Simulation summary

Crystal	Space group	Method	Field gradient Vzz (N) [×10²¹ V/m²]	Field gradient's asymmetry (N)	Quadrupole coupling size (N) [MHz]	Highest NQR line (N) [MHz]
C32H22F10N2O6	P-1	r²SCAN+rVV10	-5.40	0.56	2.67	2.37